DFT results

K2Na2STe (P4mm, No. 99) by PBEsol+D3(BJ) -> computed minimum vertical band gap 2.100 eV
InGa5P6 (P3m1) by PBEsol -> computed minimum vertical band gap 0.843 eV
HgS (R3m, No. 160) by revPBE0 -> computed minimum vertical band gap 1.130 eV; vs experimental value: HgS (P3121): band gap 2.0 eV (red form)
Sr2AuSb (Amm2) by r2SCAN+D3(BJ) (remark: doubtful: the gap is so narrow that the bands may be crossed or inverted) -> computed minimum vertical band gap 0.193 eV
Cd4HgS4Te (Imm2, No. 44), under biaxial strain of -1% in the (001) plane by HSE06 -> computed minimum vertical band gap 1.048 eV, strain energy 0.856 meV per atom, average in-plane stress (σ_xx + σ_yy)/2 (tensile > 0) -0.503 GPa
BiAlF6 (R-3, No. 148) by HSE06 -> computed minimum vertical band gap 7.174 eV
In3Al2GaN6 (C2/m) by TASK -> computed minimum vertical band gap 2.561 eV
RaSrBr4 (R-3m, No. 166), under biaxial strain of +1% in the (0001) plane by HSE06 -> computed minimum vertical band gap 5.530 eV
Cs2SrCaCl6 (Fm-3m, No. 225) by HSE06 -> computed minimum vertical band gap 6.491 eV
Sc3In3Ga2N8 (P2/m), -1.2% biaxial strain in the (010) plane by GAM -> computed minimum vertical band gap 1.568 eV
SnCdS2 (C2, No. 5), at the lattice parameters of SnHgS2 by r2SCAN (remark: doubtful: it relaxed to a cell whose proportions differ from the given one's by over 8%) -> computed minimum vertical band gap 1.570 eV
NaAgTe (P4/nmm, No. 129) by TPSSh -> computed minimum vertical band gap 1.084 eV
BTaO4 (F-43m, No. 216) by PBEsol -> computed minimum vertical band gap 5.008 eV
K6O2S (P-31m, No. 162), under 1.5 GPa by r2SCAN -> computed minimum vertical band gap 1.275 eV
Ag2SnSe2Te (Cmc21, No. 36) by HISS+SOC -> computed minimum vertical band gap 0.949 eV
Mg3GeTe4 (I-42m, No. 121) by HSE06 -> computed minimum vertical band gap 2.248 eV